First-principles data

At the r²SCAN level, vacancy-assisted Co migration in WSi₂ [I4/mmm, #139] (occupying the W lattice site, associated with a missing W atom) (remark: not checked against measurements; an upper bound; activation energies built on it missed their lab check) shows an activation energy for migration within the (001) plane of 6.90 eV, an upper bound on the 3D migration barrier of 7.36 eV and a highest saddle-point energy for solute jumps, relative to the most stable solute–vacancy pair of 3.62 eV.
According to r²SCAN, Sn migration by the interstitial mechanism in Ti5Si3 [P63/mcm] (remark: not checked against measurements; a structure wasn't relaxed in its final electronic state) has an activation energy for migration in the [001] direction of 2.94 eV, an upper bound on the 3D migration barrier of 5.72 eV, a solution energy at the highest saddle point, relative to bulk Sn of 3.97 eV, a true interstitial energy above the ground-state configuration on a host lattice site of 1.25 eV and an Em for the direct interstitial mechanism, solute never residing on a host site of 1.69 eV.
According to optB86b-vdW on r2SCAN geometries, vacancy-assisted Mn migration in AlNi [Pm-3m, #221] (occupying the Ni lattice site, associated with a missing Ni atom) (remark: not checked against measurements; an upper bound; activation energies built on it missed their lab check) has a migration barrier in all three dimensions of 2.52 eV and a highest saddle-point energy for solute jumps, relative to the most stable solute–vacancy pair of 2.15 eV.
At the PBEsol level, diffusion of the pair of substitutional S and a vacancy on Al sites in bulk L12 Al3Sc (remark: not checked against measurements) shows a migration energy of 1.35 eV.
According to PBEsol, the Si adatom on Si-terminated W5Si3-type W5Si3(101) (top atoms shifted to the lowest form found in the cut's own cell) (remark: the same calculation in r2SCAN missed its lab check on pure metals' adatoms; a lower path may exist; a lower form of the defect may exist) has a migration energy perpendicular to [-1-11] of 1.27 eV and an activation energy Q for diffusion transverse to [-1-11], formation plus migration, at exact stoichiometry and 300 °C of 1.56 eV.
At the PBEsol on r2SCAN geometries level, interstitial Ag (Agᵢ) diffusion in NiSi [Pnma, #62] (b is the shortest and c the longest lattice vector) (remark: not checked against measurements) shows an activation energy for migration in the [010] direction of 2.26 eV, an activation energy for migration within the (100) plane of 2.50 eV, a migration barrier in all three dimensions of 2.50 eV and a solution energy at the highest saddle point, relative to bulk Ag of 4.94 eV.
At the r²SCAN level, diffusion of the Ru vacancy along the Σ9 (221)[1-10] symmetric tilt grain boundary in CsCl-type RuAl (remark: not checked against measurements) shows a migration barrier Em, [1-10] direction of 1.61 eV, a migration barrier Em, [11-4] direction of 2.62 eV, a lowest-direction migration energy relative to bulk of -0.49 eV and a migration barrier in the easiest direction minus the bulk's, plus the segregation energy of -1.25 eV.
At the r²SCAN level, interstitial Ag (Agᵢ) diffusion in C [Fd-3m, #227] (path: the lowest for long-range travel, charge 0) (remark: a change of spin could lower the barrier) shows a migration barrier of 6.20 eV.
According to RPBE, diffusion of the interstitial Cu along the Σ13 (510)[001] symmetric tilt grain boundary in rock-salt TiN (remark: not checked against measurements; a path might leave an antisite behind; may depend on the cell's width) has a migration barrier Em, [1-50] direction of 6.06 eV, a lowest-direction migration energy relative to bulk of -0.67 eV and a migration barrier in the easiest direction minus the bulk's, plus the segregation energy of -7.54 eV.
According to RPBE on r2SCAN geometries, interstitial Li (Liᵢ) diffusion in WN [Pm-3m, #221] (remark: not checked against measurements) has a migration barrier in all three dimensions of 6.83 eV and a solution energy at the highest saddle point, relative to bulk Li of 5.28 eV.
According to r²SCAN, V_Si on Si-terminated C49-ZrSi₂(021) (bulk-terminated surface) (remark: this method missed its lab check on pure metals' adatoms; another, rearranged cut of this plane is lower; this ideal face wouldn't be stable in equilibrium) has a hopping barrier along [100] of 0.95 eV, an activation energy Q for [100] diffusion, formation plus migration, at exact stoichiometry and 300 °C of 1.32 eV, a saddle-point energy for migration along [100] relative to the path's lowest metastable state of 0.65 eV, a migration energy perpendicular to [100] of 1.96 eV and an activation energy Q for diffusion transverse to [100], formation plus migration, at exact stoichiometry and 300 °C of 2.33 eV.
At the RPBE level, Al migration by the vacancy mechanism in Au [Fm-3m] (path: the lowest for long-range travel, on Au's site, paired with a vacancy of Au) shows a migration barrier of 0.35 eV.
At the r²SCAN level, interstitial Ru (Ruᵢ) diffusion in AlTi₂C [P6₃/mmc, #194] (remark: not checked against measurements) shows an activation energy for migration within the (001) plane of 0.59 eV, an upper bound on the 3D migration barrier of 7.56 eV and a solution energy at the highest saddle point, relative to bulk Ru of 1.10 eV.
According to PBEsol on r2SCAN geometries, Ni migration by the interstitial mechanism in CoSi2 [Fm-3m] (remark: not checked against measurements) has a migration barrier in all three dimensions of 2.90 eV and a solution energy at the highest saddle point, relative to bulk Ni of 1.96 eV.
At the PBEsol level, diffusion of the interstitial N in bulk CsCl-type IrAl (remark: not checked against measurements) shows a migration energy of 0.49 eV.
According to r²SCAN, interstitial B (Bᵢ) diffusion in face-centered cubic Ag (path: the lowest for long-range travel) has a migration barrier of 0.87 eV.
According to PBEsol, a monovacancy (V(Ru)) in Ru [P6₃/mmc, #194] (remark: the same calculation in r2SCAN missed its lab check on diffusion in compounds, but not in pure metals) has a migration barrier perpendicular to the c axis of 2.46 eV, a basal-plane diffusion activation energy Q, E_f + Em of 5.57 eV, a migration energy along the c axis of 2.46 eV and an activation energy for diffusion along c (formation + migration) of 5.57 eV.
According to PBEsol on r2SCAN geometries, interstitial Al (Alᵢ) diffusion in Mo₂N [I4₁/amd, #141] (remark: not checked against measurements; the host's order may not be its lowest; the perfect host can distort, which makes this less sure; a lower, rearranged form of the interstitial may be missing; a lower, disordered structure isn't counted) has a migration barrier in all three dimensions of 0.68 eV, a solution energy at the highest saddle point, relative to bulk Al of 5.69 eV, a true interstitial energy above the ground-state configuration on a host lattice site of 0.00 eV and an Em for the direct interstitial mechanism, solute never residing on a host site of 0.68 eV.
At the PBEsol on r2SCAN geometries level, vacancy-mediated Ta self-diffusion in Ta [Im-3m, #229] (native-atom diffusion, not impurity diffusion) (remark: not checked against measurements) shows a migration barrier in all three dimensions of 0.80 eV.
According to r²SCAN, diffusion of the Si self-interstitial along the (011) twin boundary in C54 TiSi2 (with a the shortest axis and c the longest) (remark: not checked against measurements) has a migration barrier Em, [100] direction of 0.61 eV, a migration barrier Em, [01-1] direction of 0.43 eV, a lowest-direction migration energy relative to bulk of 0.37 eV and a migration barrier in the easiest direction minus the bulk's, plus the segregation energy of -0.75 eV.
According to HSE06 on r2SCAN geometries, vacancy-assisted Co migration in W₂C [P-31m, #162] (occupying the W lattice site, associated with a missing W atom) (remark: not checked against measurements; a lower path may be missing; a hybrid on so coarse a k-mesh is unreliable in a metal; activation energies built on it missed their lab check) has an activation energy for migration in the [001] direction of 2.68 eV.
According to optB86b-vdW on r2SCAN geometries, vacancy-assisted Ir migration in Cu [Fm-3m, #225] (occupying the Cu lattice site, associated with a missing Cu atom) (remark: not checked against measurements) has a migration barrier in all three dimensions of 1.41 eV, a highest saddle-point energy for solute jumps, relative to the most stable solute–vacancy pair of 1.41 eV and a solute–vacancy binding energy (positive = attractive) of 0.03 eV.
According to PBEsol, As migration by the interstitial mechanism in θ-Al2O3 [C2/m] (path: the lowest for long-range travel along one line, charge -1) (remark: not checked against measurements) has a migration barrier of 0.07 eV.
According to HSE06 on r2SCAN geometries, vacancy-assisted Al migration in Ti₃SiC₂ [P6₃/mmc, #194] (occupying the Si lattice site, associated with a missing Si atom) (remark: not checked against measurements; a hybrid on so coarse a k-mesh is unreliable in a metal; activation energies built on it missed their lab check) has an activation energy for migration within the (001) plane of 1.06 eV and a highest saddle-point energy for solute jumps, relative to the most stable solute–vacancy pair of 1.06 eV.